DFT results

* tetragonal NiPd3 in I4/mmm: r²SCAN DOS(EF) 1.07 per eV per atom
* Ca2Ir2Si2B in C2/m: r²SCAN DOS(EF) 0.21 per eV per atom
* orthorhombic Ag2GaSnTe4 in Fmm2: r2SCAN+rVV10 DOS(EF) 0.24 per eV per atom
* orthorhombic Co3Ir2Nb3 in Pmmm: r²SCAN DOS(EF) 0.67 per eV per atom
* monoclinic Ni3PdSe8 in C2/m: r2SCAN+rVV10 DOS(EF) 0.32 per eV per atom
* hexagonal GaMgN2Ti4 in P-6m2: r²SCAN DOS(EF) 0.55 per eV per atom
* hexagonal MoN2V in P63/mmc: r²SCAN DOS(EF) 0.36 per eV per atom
* rhombohedral Co2Cu3Ni6 in R-3m: r²SCAN DOS(EF) 0.77 per eV per atom
* hexagonal AlLaPd in P-62m: r²SCAN DOS(EF) 0.68 per eV per atom
* orthorhombic B6Ir8Y3 in Fmmm: r²SCAN DOS(EF) 0.16 per eV per atom
* tetragonal GaMnPt6 in P4/mmm: r²SCAN DOS(EF) 0.80 per eV per atom
* monoclinic S5Sc5Se in C2/m: r²SCAN DOS(EF) 0.37 per eV per atom
* tetragonal Ag5Au3 in I-4m2: r²SCAN DOS(EF) 0.25 per eV per atom
* monoclinic Ga4Rh2Sc3 in C2/m: r²SCAN DOS(EF) 0.50 per eV per atom
* rhombohedral AuCNbTa in R3m: r²SCAN DOS(EF) 0.65 per eV per atom
* HfZnSi in Pnma: r²SCAN DOS(EF) 0.15 per eV per atom
* cubic TiZn2 in Fd-3m: r²SCAN DOS(EF) 0.41 per eV per atom
* orthorhombic Au2CuTi in Pmmn: r²SCAN DOS(EF) 0.59 per eV per atom
* hexagonal NP3V5 in P63/mcm: r²SCAN DOS(EF) 0.59 per eV per atom
* Ni3Pt2 in I4/mmm: r²SCAN DOS(EF) 1.07 per eV per atom
* Y2AuSi in Amm2: r²SCAN DOS(EF) 0.33 per eV per atom
* tetragonal Cu2Pd9Zr in P4/mmm: r²SCAN DOS(EF) 0.82 per eV per atom
* orthorhombic AlInMgY in Pmmm: r²SCAN DOS(EF) 0.29 per eV per atom
* MoFeSi in Pnma: r²SCAN DOS(EF) 0.52 per eV per atom